(Gd, Ta):ZrO₂, antipolar orthorhombic Pbca, Gd/(all cations) = 6.25%, Ta/(all cations) = 6.25%, stress-free, one quasi-random Zr28Gd2Ta2O64 cell by r²SCAN+rVV10 => average AIM (Bader) charge of Gd 2.21 e, average AIM (Bader) charge of Zr 2.69 e, average AIM (Bader) charge of Ta 3.04 e, average AIM (Bader) charge of O -1.34 e